DFT results

TaNbSSe3 (space group P3m1), Te substituting for Se (site 2 of 6), 1 in 18 | MACE-MPA-0 (machine-learned potential) (remark: doubtful: it includes the strain energy of another functional's geometry) | substitution energy E_sub: 0.7 eV
B6P5N (space group #157) | PBEsol+D3 | directionally averaged hole effective mass (harmonic mean): 0.386 m0
BaCaZr2O6 (space group I-42m) | rigid-ion Morse (force field) | mean atomic volume: 14 Å^3/atom
YSc2N3 (space group P4/mmm), neutral Y vacancy, 48-atom cell | r2SCAN+rVV10 (remark: doubtful: the moment doesn't fit the electron count, so bands are partly filled on this k-mesh) | cell spin magnetic moment: 2.325 μB | maximum local spin moment: 0.291 μB
NiCoSbI (space group #156) | PET-OMat-S (machine-learned potential) | formation energy per atom: 0.1 eV atom⁻¹
Bi4SeS3I4 (space group #6) | r²SCAN | calculated density: 6.293 g/cc | nearest-neighbor distance averaged over all atoms: 2.819 Å | unit-cell edge length a: 8.836 Å | lattice parameter b: 4.212 Å | unit-cell parameter c: 10.77 Å | conventional-cell β: 90.55 deg
ordered Sn0.5Si0.5O2 (space group #20), (110)-oriented surface, t_film = 15.3 Å | r2SCAN+D3(BJ) | specific surface energy: 0.7 J m⁻²
GeSiSO3 (space group #1) | MACE-MPA-0 (machine-learned potential) | polycrystalline transverse sound velocity: 2.897 km s⁻¹ | Debye temperature from elastic constants: 365.9 K
In2NP (space group #156) | PET-OMat-S (machine-learned potential) | formation energy per atom: 0.1 eV atom⁻¹
ordered MoSi0.5Ge0.5 (space group #4), (100)-oriented surface, t_film = 14.8 Å | PBEsol | work function Φ: 4.4 eV
TaTiC2 (space group P4/mmm), (110) surface, 4.4 Å film | PBEsol | nearest-neighbor distance averaged over all atoms: 2.134 Å | slab thickness d between the centres of the outermost atoms: 2.260 Å | minimum nearest-neighbour distance: 2.124 Å
GaIn3P2As2 (space group #6) | PBEsol | mean atomic volume: 25 Å^3/atom
B2 RhMn, (110)-oriented surface, t_film = 16.7 Å | LDA | specific surface energy: 2.4 J m⁻²
CdZn4MgO6 (space group #5) | PBE | mean atomic volume: 13 Å^3/atom
CrF2 (space group P21/c), (001) surface, 11.8 Å film | RPBE | maximum local spin moment: 3.580 μB
dicopper oxide (space group #224), (111)-oriented surface, t_film = 10.0 Å | PBE | electron affinity χ: 4.3 eV; vs expt.: Cu2O (cuprite, Pn-3m): electron affinity 3.3 eV (approximate)